Simulation summary

Formula; Symmetry; System; Method; Result
Bi1 In1 S2; P2/c; in the AlBiS2 lattice; PBEsol; D(E) averaged from about 0.2 eV below to about 0.2 eV above EF 0.115 states/eV per atom
C1 N1 Nb1 V1; P4/nmm; -; PBEsol; "D(E) averaged from about 0.2 eV below to about 0.2 eV above EF 0.549 states/eV per atom; arithmetic mean of the Voigt and Reuss shear moduli 184.9 GPa; Young's modulus (Voigt–Reuss–Hill average) 462.1 GPa; single-crystal elastic constant C11 583.7 GPa; single-crystal elastic constant C12 276.9 GPa; single-crystal elastic constant C13 119.2 GPa"
ScPd5P; P4/mmm; -; mBEEF; D(E) averaged from about 0.2 eV below to about 0.2 eV above EF 0.237 states/eV per atom
Nb1 Pt1 Si1; P6_3mc; in the HfPtSi lattice; r2SCAN+rVV10; D(E) averaged from about 0.2 eV below to about 0.2 eV above EF 0.953 states/eV per atom
HfAs; P4/nmm; -; MS1; "D(E) averaged from about 0.2 eV below to about 0.2 eV above EF 0.414 states/eV per atom; average band velocity magnitude at EF 6.609 10⁵ m/s"
Pd4 W1; R-3m; -; optB88-vdW; D(E) averaged from about 0.2 eV below to about 0.2 eV above EF 1.265 states/eV per atom
Ba1 Ga3 Zn1; I-4m2; -; PBEsol; "D(E) averaged from about 0.2 eV below to about 0.2 eV above EF 0.341 states/eV per atom; arithmetic mean of the Voigt and Reuss shear moduli 35.13 GPa; Young's modulus (Voigt–Reuss–Hill average) 87.01 GPa; single-crystal elastic constant C11 95.17 GPa; single-crystal elastic constant C12 26.19 GPa; single-crystal elastic constant C13 42.19 GPa"
B3 In1 P2 Sb2; P3m1; -; r2SCAN+D3(BJ)-ATM; D(E) averaged from about 0.2 eV below to about 0.2 eV above EF 0.120 states/eV per atom
MoVAl6; P4/mmm; -; PBEsol; "D(E) averaged from about 0.2 eV below to about 0.2 eV above EF 0.543 states/eV per atom; arithmetic mean of the Voigt and Reuss shear moduli 85.12 GPa; Young's modulus (Voigt–Reuss–Hill average) 211.6 GPa; single-crystal elastic constant C11 203.2 GPa; single-crystal elastic constant C12 140.2 GPa; single-crystal elastic constant C13 68.79 GPa"
Cu1 Fe1 Pd2; P4/mmm; -; r2SCAN+SOC; "D(E) averaged from about 0.2 eV below to about 0.2 eV above EF 0.587 states/eV per atom; largest local spin magnetic moment μ_spin 3.313 Bohr magnetons; magnitude of the largest atomic orbital magnetic moment 0.055 Bohr magnetons"
Al1 Mn1 Ni2; Fm-3m; -; PBEsol; "D(E) averaged from about 0.2 eV below to about 0.2 eV above EF 0.677 states/eV per atom; average band velocity magnitude at EF 4.257 10⁵ m/s; spin polarization near the Fermi level -32.80 %; largest local spin magnetic moment μ_spin 3.251 Bohr magnetons"
ordered Zr0.5Ti0.5Se2; P2/m; -3% uniaxial strain parallel to [010]; LDA; D(E) averaged from about 0.2 eV below to about 0.2 eV above EF 0.235 states/eV per atom